DFT results

| Crystal | Space group | System | Functional | Result |
|---|---|---|---|---|
| In<sub>2</sub>PAs | P-4m2 | (001) biaxial strain, ε = +3% | GFN1-xTB (tight binding) | lowest optical phonon at the zone centre (negative if imaginary) 40.35 cm⁻¹ |
| PdNi<sub>2</sub> | Immm | - | DFT (PBEsol) | lowest optical phonon at the zone centre (negative if imaginary) 156.5 cm⁻¹ |
| InBPSb | R3m | - | r2SCAN meta-GGA | lowest optical phonon at the zone centre (negative if imaginary) 68.34 cm⁻¹ |
| wurtzite cadmium telluride | - | +1.6% biaxial strain in (0001), no Poisson relaxation | SevenNet-l3i5+D3(BJ) (machine-learned potential) | lowest optical phonon at the zone centre (negative if imaginary) 25.50 cm⁻¹ |
| La2CoIn5Ga5 | I-4m2 | - | PET-OMat-S (machine-learned potential) | lowest optical phonon at the zone centre (negative if imaginary) 24.45 cm⁻¹ |
| K2TeO3 | P-3 | -4.5% biaxial strain in the (0001) plane, other dimensions held | DFT (PBEsol) | lowest optical phonon at the zone centre (negative if imaginary) 78.51 cm⁻¹; mean electronic relative permittivity 3.088; long-wavelength refractive index (mean over directions) 1.757; birefringence (extraordinary less ordinary index) -0.067 |
| InGaSe2 | R3m | at 6 GPa | DFT-LDA | lowest optical phonon at the zone centre (negative if imaginary) 52.26 cm⁻¹ |
| CdHgSe<sub>2</sub> | P-4m2 | (001) biaxial strain, ε = -0.5% | Stillinger-Weber (force field) | lowest optical phonon at the zone centre (negative if imaginary) 82.40 cm⁻¹ |
| rutile SnO2 | P42/mnm | +2% biaxial strain in the (001) plane, other dimensions held | DFT (PBE) | lowest optical phonon at the zone centre (negative if imaginary) 127.4 cm⁻¹ |
| GdCrGe<sub>3</sub> | P6<sub>3</sub>/mmc | - | PET-OMat-S (machine-learned potential) | lowest optical phonon at the zone centre (negative if imaginary) 50.85 cm⁻¹ |
| TaNbC2 | R-3m | - | DFT (PBE) | lowest optical phonon at the zone centre (negative if imaginary) 97.93 cm⁻¹ |
| LaNdO<sub>3</sub> | P3m1 | - | SevenNet-l3i5 (machine-learned potential) | lowest optical phonon at the zone centre (negative if imaginary) 98.36 cm⁻¹ |